crystal & symmetry & case & method & result & experiment \\
\hline
tetragonal RhCuAl4 & I422 & Ni_Rh defect, substituted fraction x = 1/4 & DFT-PBE & density of states N(E) averaged over approximately EF ± 0.4 eV 0.395 states/eV per atom & - \\
trigonal InAl2Sb3 & P3m1 & (11-20) surface, 6.7-Å-thick slab & DFT-PBE & ionization energy 4.82 eV & - \\
tin dioxide & - & (001)-oriented film, ca. 8 Å thick, outermost oxygen exchanged for sulfur & DFT-PBEsol & EA 5.77 eV & - \\
cubic aluminum arsenide & - & (110) surface, 4.0-Å-thick slab & vdW-DF & calculated energy band gap 2.14 eV & bulk AlAs (zinc blende, F-43m): band gap 2.15 eV (300 K, indirect) \\